Calculated properties

LDA (VWN) gives a sheet of In3Te4 in R-3m (2 layers) a density of states within about 0.2 eV of the Fermi energy of 0.227 states/eV per atom.